Calculations on hexagonal CaAl2Si2 (P63/mmc) with MS0 yield a density of states within about 0.2 eV of the Fermi level of 0.121 states/eV per atom.
With PBEsol on HSE06 bands + SOC, we obtain for trigonal ordered Ga0.5Al0.5P (P3m1) (+3% uniaxial strain parallel to [11-20]) an electron mobility at 300 K (mean over directions) of 233.6 cm²/(V s), an electron mobility at 300 K (along the stress) of 488.9 cm²/(V s), an electron mobility at 300 K (across the stress, on average) of 106.0 cm²/(V s), a hole mobility at 300 K (mean over directions) of 285.8 cm²/(V s) and a hole mobility at 300 K (across the stress, on average) of 354.3 cm²/(V s).
With GW (G0W0@r2SCAN), we obtain for rhombohedral Sc2ZnSnO6 (R3) (+2% uniaxial strain parallel to [0001]) a calculated smallest direct gap of 5.065 eV.
Calculations on tetragonal Au4BC (P4/mmm) with hybrid DFT (HSE06) (remark: without LO-TO splitting) yield a highest zone-center phonon of 235 cm-1.
With DFT (PBEsol), we obtain for BaAg2SnS2Te2 (C2) a hole mass (harmonic mean over directions) of 0.737 m_e.
Calculations on monoclinic LiVO3 (Cm) with DFT (r2SCAN) yield a static dielectric constant of 5. As measured, LiVO3 (C2/c) has a static permittivity of 20 (single crystal, along c).
Calculations on SrSn4Se5 (Immm) (-1% uniaxial strain along [010]) with PET-OMAD-S (machine-learned potential) yield a lowest optical phonon at the zone centre (negative if imaginary) of 29.49 cm⁻¹.
With DFT (r2SCAN), we obtain for orthorhombic PbSi7C2Ge6 (Imm2) a density of states within about 0.4 eV of the Fermi level of 0.190 states/eV per atom.
With r2SCAN+SOC, we obtain for tetragonal Ti2Au (I4/mmm) a density of states within about 0.2 eV of the Fermi level of 0.420 states/eV per atom and a mean Fermi velocity of 3.902 10⁵ m/s.
With SevenNet-l3i5+D3(BJ) (machine-learned potential), we obtain for CsCl-type KH (Pm-3m) (remark: without LO-TO splitting) a highest zone-center phonon of 370 cm-1.
Calculations on cubic Li3In (Fm-3m) (at 3 GPa) with DFT (LDA) (remark: without LO-TO splitting) yield a highest zone-center phonon of 410 cm-1.
Calculations on monoclinic ordered Al1.5Ga0.5SSe2 (Cm) with DFT (PBEsol) yield a formation energy of -0.8 eV/atom.
With rev-vdW-DF2, we obtain for tetragonal LaScS2 (P4/mmm) a formation energy of -2.0 eV/atom.
With DFT (PBEsol), we obtain for tetragonal ScZr2 (I4/mmm) a density of states within about 0.2 eV of the Fermi level of 1.513 states/eV per atom, a shear modulus (Hill average) of 27.75 GPa, a Young's modulus (Hill average) of 74.58 GPa, an elastic constant C11 of 125.6 GPa, an elastic constant C12 of 43.66 GPa and an elastic constant C13 of 68.69 GPa.
With DFT (PBEsol), we obtain for HgTe (P3221) (+2% biaxial strain in the (11-20) plane) an energy relative to the unstrained cell of 4.220 meV/atom and a mean in-plane stress, positive in tension of 1.102 GPa.
Calculations on orthorhombic Si2CN4 (Aea2) with DFT (r2SCAN) yield a lowest optical phonon at the zone centre (negative if imaginary) of 98.95 cm⁻¹, a mean electronic relative permittivity of 3.342 and a long-wavelength refractive index (mean over directions) of 1.828.